[r2SCAN-D4/SMD//B3LYP-D4 with 12 explicit outer waters] aqueous equilibrium [Hf(OH)4(H2O)2] + C2F3O2⁻ + H⁺ ⇌ [Hf(C2F3O2)(OH)3(H2O)3], ligand, in any protonation state: trifluoroacetate (remark: not checked against measurements, and ωB97M-V/SMD's mean absolute error on binding constants is 1.8 log units): decadic logarithm of Keq at 25 °C = 5.8
[PBE0-D3(BJ)/SMD//B3LYP-D4 with no outer waters] the aqueous equilibrium [Zr(H3SiO4)(OH)3(H2O)2] + H4SiO4 ⇌ [Zr(H3SiO4)2(OH)2(H2O)3], ligand, in any protonation state: silicate (remark: not checked against measurements, and ωB97M-V/SMD's mean absolute error on binding constants is 8.1 log units): decadic logarithm of Keq at 25 °C = -0.8
[ωB97M-V/SMD//B3LYP-D4 with 12 explicit outer waters] complexation of aqueous TaO(OH)3(H2O)2 by C5H2F6O2 to form Ta(C5HF6O2)(OH)4 plus 2 H2O, ligand, in any protonation state: hexafluoroacetylacetonate (remark: not checked against measurements, and ωB97M-V/SMD's mean absolute error on binding constants is 1.8 log units): decadic logarithm of Keq at 25 °C = 7.8, ΔrG° at 25 °C = -44.3 kJ mol⁻¹
[DLPNO-CCSD(T)/CBS//B3LYP-D4 plus ωB97M-V/SMD solvation with no outer waters] solution-phase exchange [TaOF3(OH)(H2O)]⁻ + HF ⇄ [TaF4(OH)2]⁻ + H2O (solvent: water) (remark: not checked against measurements, and ωB97M-V/SMD's mean absolute error on binding constants is 8.1 log units): decadic logarithm of Keq at 25 °C = 6.2
[r2SCAN-D4/SMD//B3LYP-D4 with no outer waters] the aqueous equilibrium [ZrF3(OH)(H2O)4] + HF ⇌ [ZrF4(H2O)4] + H2O (remark: not checked against measurements, and ωB97M-V/SMD's mean absolute error on binding constants is 8.1 log units): decadic logarithm of Keq at 25 °C = 10.7
[r2SCAN-D4/SMD//B3LYP-D4 with no outer waters] solution-phase exchange [TeOF(OH)4]⁻ + HF ⇄ [TeOF2(OH)3]⁻ + H2O (solvent: water) (remark: not checked against measurements, and ωB97M-V/SMD's mean absolute error on binding constants is 8.1 log units): decadic logarithm of Keq at 25 °C = 5.3
[PBE0-D3(BJ)/SMD//B3LYP-D4 with 12 explicit outer waters] ligand-exchange equilibrium [Ti(OH)4(H2O)2] + H3PO4 ⇌ [TiO(HPO4)(H2O)4] + H2O in water, ligand, in any protonation state: phosphate (remark: not checked against measurements, and ωB97M-V/SMD's mean absolute error on binding constants is 1.8 log units): decadic logarithm of Keq at 25 °C = 6.7
[ωB97M-V/C-PCM//B3LYP-D4 with no outer waters and a literature proton hydration energy] the aqueous equilibrium [Ti(OH)4(H2O)2] + C2F3O2⁻ + H⁺ ⇌ [TiO(C2F3O2)(OH)(H2O)3] + H2O, ligand, in any protonation state: trifluoroacetate (remark: not checked against measurements, and ωB97M-V/SMD's mean absolute error on binding constants is 8.1 log units): decadic logarithm of Keq at 25 °C = 3.0
[PBE0-D3(BJ)/SMD//B3LYP-D4 with no outer waters] solution-phase exchange [Sb(OH)6]⁻ + HF ⇄ [SbF(OH)5]⁻ + H2O (solvent: water) (remark: not checked against measurements, and ωB97M-V/SMD's mean absolute error on binding constants is 8.1 log units): decadic logarithm of Keq at 25 °C = 8.3
[ωB97M-V/SMD//B3LYP-D4 with no outer waters] complexation of aqueous NbO(OH)3(H2O)2 by C6H6O2 to form NbO(C6H5O2)(OH)2(H2O) plus 2 H2O, ligand, in any protonation state: catecholate (remark: not checked against measurements, and ωB97M-V/SMD's mean absolute error on binding constants is 8.1 log units): decadic logarithm of Keq at 25 °C = 2.6, ΔrG° at 25 °C = -14.7 kJ mol⁻¹
[ωB97M-V/C-PCM//B3LYP-D4 with no outer waters] the aqueous equilibrium [TiO(HPO4)(H2O)4] + H3PO4 ⇌ [TiO(H2PO4)2(H2O)3] + H2O, ligand, in any protonation state: phosphate (remark: not checked against measurements, and ωB97M-V/SMD's mean absolute error on binding constants is 8.1 log units): decadic logarithm of Keq at 25 °C = 12.3
[ωB97M-V/C-PCM//B3LYP-D4 with no outer waters] ligand-exchange equilibrium [VO(OH)3] + HF ⇌ [VOF(OH)2] + H2O in water (remark: not checked against measurements, and ωB97M-V/SMD's mean absolute error on binding constants is 8.1 log units): decadic logarithm of Keq at 25 °C = 3.9
[ωB97M-V/SMD//B3LYP-D4 with no outer waters and a literature proton hydration energy] the aqueous equilibrium [MoOCl(OH)3(H2O)]⁻ + Cl⁻ + H⁺ ⇌ [MoOCl2(OH)2(H2O)]⁻ + H2O (remark: not checked against measurements, and ωB97M-V/SMD's mean absolute error on binding constants is 8.1 log units): decadic logarithm of Keq at 25 °C = 7.6, ΔrG° at 25 °C = -43.3 kJ mol⁻¹
[r2SCAN-D4/SMD//B3LYP-D4 with 12 explicit outer waters] substitution equilibrium [TiO(OH)4]²⁻ + C2H2O4 ⇄ [TiO(C2O4)(OH)2]²⁻ + 2 H2O in aqueous medium, ligand, in any protonation state: oxalate (remark: not checked against measurements, and ωB97M-V/SMD's mean absolute error on binding constants is 1.8 log units): decadic logarithm of Keq at 25 °C = 16.3
[ωB97M-V/C-PCM//B3LYP-D4 with no outer waters and a literature proton hydration energy] conversion of [WO2Cl(OH)2(H2O)]⁻ to [WO2Cl2(OH)(H2O)]⁻ in water that consumes one Cl⁻ and one H⁺ and releases one H2O (remark: not checked against measurements, and ωB97M-V/SMD's mean absolute error on binding constants is 8.1 log units): decadic logarithm of Keq at 25 °C = -0.5
[ωB97M-V/SMD//B3LYP-D4 with 12 explicit outer waters] substitution equilibrium [MoO3(C2O4)(H2O)]²⁻ + C2H2O4 ⇄ [MoO2(C2O4)2]²⁻ + 2 H2O in aqueous medium, ligand, in any protonation state: oxalate (remark: not checked against measurements, and ωB97M-V/SMD's mean absolute error on binding constants is 1.8 log units): decadic logarithm of Keq at 25 °C = 3.7, ΔrG° at 25 °C = -21.1 kJ mol⁻¹
[ωB97M-V/SMD//B3LYP-D4 with 12 explicit outer waters plus a DLPNO-CCSD(T) correction found without them] the aqueous equilibrium [VO2(H2O)4]⁺ + H4SiO4 ⇌ [VO(H3SiO4)(OH)(H2O)3]⁺ + H2O, ligand, in any protonation state: silicate (remark: not checked against measurements, and ωB97M-V/SMD's mean absolute error on binding constants is 1.8 log units): decadic logarithm of Keq at 25 °C = -9.2
[DLPNO-CCSD(T)/CBS//B3LYP-D4 plus ωB97M-V/SMD solvation with no outer waters] the aqueous equilibrium [WOF6]²⁻ + HF ⇌ [WF7(OH)]²⁻ (remark: not checked against measurements, and ωB97M-V/SMD's mean absolute error on binding constants is 8.1 log units): decadic logarithm of Keq at 25 °C = -21.5
[r2SCAN-D4/SMD//B3LYP-D4 with 12 explicit outer waters] the aqueous equilibrium [Ge(OH)6]²⁻ + C6H8O7 ⇌ [Ge(C6H4O7)(OH)2(H2O)]²⁻ + 3 H2O, ligand, in any protonation state: citrate (remark: not checked against measurements, and ωB97M-V/SMD's mean absolute error on binding constants is 1.8 log units): decadic logarithm of Keq at 25 °C = 14.0
[ωB97M-V/SMD//B3LYP-D4 with 12 explicit outer waters] the aqueous equilibrium [WOF5(OH)]²⁻ + HF ⇌ [WOF6]²⁻ + H2O (remark: not checked against measurements, and ωB97M-V/SMD's mean absolute error on binding constants is 1.8 log units): decadic logarithm of Keq at 25 °C = 3.6, ΔrG° at 25 °C = -20.3 kJ mol⁻¹
[PBE0-D3(BJ)/SMD//B3LYP-D4 with no outer waters] [Ge(OH)6]2- + C2H5NO2 = [Ge(C2H4NO2)(OH)5]2- + H2O (aqueous), ligand, in any protonation state: glycinate (remark: not checked against measurements, and ωB97M-V/SMD's mean absolute error on binding constants is 8.1 log units): decadic logarithm of Keq at 25 °C = 5.3
[DLPNO-CCSD(T)/CBS//B3LYP-D4 plus ωB97M-V/SMD solvation with no outer waters] addition of neutral HF to [MoOF4(HF)] yielding [MoF6(H2O)] in aqueous medium (remark: not checked against measurements, and ωB97M-V/SMD's mean absolute error on binding constants is 8.1 log units): decadic logarithm of Keq at 25 °C = -24.8
[ωB97M-V/SMD//B3LYP-D4 with 12 explicit outer waters] the aqueous equilibrium [WO2(OH)2(H2O)2] + C2H5NO2 ⇌ [WO2(C2H4NO2)(OH)(H2O)] + 2 H2O, ligand, in any protonation state: acetohydroxamate (remark: not checked against measurements, and ωB97M-V/SMD's mean absolute error on binding constants is 1.8 log units): decadic logarithm of Keq at 25 °C = 6.1, ΔrG° at 25 °C = -35.0 kJ mol⁻¹
[ωB97M-V/SMD//B3LYP-D4 with no outer waters] ligand-exchange equilibrium [ReO3(OH)(H2O)] + H2O2 ⇌ [ReO2(O2)(OH)(H2O)] + H2O in water, ligand, in any protonation state: peroxide (remark: not checked against measurements, and ωB97M-V/SMD's mean absolute error on binding constants is 8.1 log units): decadic logarithm of Keq at 25 °C = -3.9, ΔrG° at 25 °C = 22.5 kJ mol⁻¹